Benchmark for U2N2S (P-3m1)

### Lattice constant a
| source | value | notes |
|---|---|---|
| GGA-PBEsol | 3.741 Å | calculated |
| measured | 3.826 Å | hexagonal La2O3 type |
| measured | 3.828 Å | hexagonal La2O3 type |
| measured | 3.818 Å | Ce2O2S type, neutron diffraction |

### Lattice constant c
| source | value | notes |
|---|---|---|
| GGA-PBEsol | 6.375 Å | calculated |
| measured | 6.61 Å | Ce2O2S type, neutron diffraction |
| measured | 6.587 Å | hexagonal La2O3 type |